Calculated properties

compound  space group  system  theory  remark  result
ordered Cs$_{0.5}$K$_{0.5}$NaSe$_{0.5}$Te$_{0.5}$  P4mm  -  r²SCAN  -  shear modulus (Hill average) 9.06 GPa; Young's modulus (Hill average) 23.30 GPa; elastic constant C11 35.94 GPa; elastic constant C12 6.80 GPa; elastic constant C13 13.45 GPa; elastic constant C33 24.91 GPa
Mg$_{2}$CuGa$_{8}$  Cmmm  silicon substituting for gallium (Si$_{\mathrm{Ga}}$) (site 1 of 3), sublattice concentration 1/24  N12  doubtful: it includes the strain energy of another functional's geometry  substitution energy 0.5 eV
Al$_{2}$SnBr$_{6}$  R3  -  PET-OMAD-S+D3(BJ) (machine-learned potential)  -  elastic constant C44 1.62 GPa; highest zone-centre vibration of the computed cell 476.1 cm⁻¹; Poisson's ratio (Hill average) 0.360
Mg8CuAuO10  P4/m  -  MACE-MPA-0 (machine-learned potential)  -  formation energy -2.2 eV per atom
CdAl$_{4}$SbAs$_{3}$Se  Pm  -  B1WC  -  median energy of the optical transitions 5.046 eV
NiAl$_{6}$  P-1  -  PBEsol+DMFT  -  largest lasting moment of a d shell in the paramagnet 0.029 μB; largest instantaneous moment of a d shell 0.936 μB; mass enhancement of the quasiparticles 1.032
CaAg3Ga3  P21/m  (010) surface, 8.7 Å film  OFR2  doubtful: it includes the strain energy of another functional's geometry  surface energy 0.8 J/m²
YbRu$_{2}$Si$_{2}$  -  (100)-oriented film, thickness of about 8 Å, with substitution of the outermost Ru by Fe  r²SCAN  4f moments left out  spin polarisation near the Fermi level -36.51 %; largest spin moment on one atom 2.585 μB
enargite-type Cu$_{3}$SbS$_{4}$  -  magnesium substituting for copper (Mg$_{\mathrm{Cu}}$) (site 1 of 2), sublattice concentration 1/12  GGA-PBEsol  -  density of states within about 0.4 eV of the Fermi level 0.367 states/eV per atom
Co$_{2}$AuSi$_{4}$  R-3m  arsenic substituting for silicon (As$_{\mathrm{Si}}$) (10-fold site), sublattice concentration 1/16  GGA-PBEsol  -  density of states within about 0.4 eV of the Fermi level 0.375 states/eV per atom
Ta$_{2}$Sn$_{3}$Se$_{10}$  P-1  bismuth substituting for tin (Bi$_{\mathrm{Sn}}$) (site 1 of 2), sublattice concentration 1/6  r2SCAN+D3(BJ)  -  density of states within about 0.4 eV of the Fermi level 0.248 states/eV per atom
Ag$_{4}$Al$_{3}$  Cm  -  MACE-MPA-0 (machine-learned potential)  -  volume 17 Å³ per atom
La$_{3}$Ag$_{3}$In  P-1  neutral boron interstitial (B$_{\mathrm{i}}$), 28-atom host supercell, chemical potentials taken from the elemental phases  HSE  doubtful: it includes the strain energy of another functional's geometry  formation energy 0.6 eV
Hf$_{3}$Zr$_{3}$In  P6$_{3}$/m  scandium substituting for zirconium (Sc$_{\mathrm{Zr}}$), sublattice concentration 1/12  r²SCAN  -  density of states within about 0.4 eV of the Fermi level 0.940 states/eV per atom
Ba3Mg2  P4/mmm  (110) surface, 9.1 Å film  GGA-PBEsol  -  theoretical band gap 0.0 eV
Mn$_{2}$Ge  -  (10-10)-oriented film, thickness of about 14 Å, with substitution of the outermost Mn by Fe  HSEsol  -  theoretical band gap 0.0 eV